Simulation summary

At the r2SCAN level, triclinic MnGe2O5 [P-1] (remark: not the ground state) shows a maximum local spin moment of 4.561 μB.

At the PBEsol+SOC level, BiGa2FeO6 [R3] (on the lattice of BiIn2FeO6) shows a maximum local spin moment of 3.918 μB and a highest atom-resolved orbital moment mL in absolute value of 0.024 μB.

At the HSE06 level, trigonal Mn2GeI6 [P-31m] shows a maximum local spin moment of 4.534 μB.

According to r2SCAN, trigonal Cs2LiCrH6 [P-3m1] (alternating spin-up and spin-down (0001) planes) has a maximum local spin moment of 3.017 μB and a total energy with respect to the ferromagnetically initialized calculation of -0.52 meV per Cr atom.